Simulation summary

AgCl2Na in P4/mmm, superlattice with 1/1 periodicity by DFT-r2SCAN => energy of formation -1.36 eV per atom
GeO8SiSn2 in Pm by SevenNet-0 (machine-learned potential) => volume 10.7 Å³ per atom